Simulation summary

N on O's site near the interface of amorphous HfO2 on amorphous InGa3Zn2O8, 6.4 Å into the amorphous InGa3Zn2O8 from interface 1 by HISS (remark: one site in one model; shallow levels aren't counted) -> equilibrium trap charge state with E<sub>F</sub> at E<sub>v</sub> of a-InGa<sub>3</sub>Zn<sub>2</sub>O<sub>8</sub> 1 e, charge state of lowest formation energy at the conduction band minimum of amorphous InGa<sub>3</sub>Zn<sub>2</sub>O<sub>8</sub> -1 e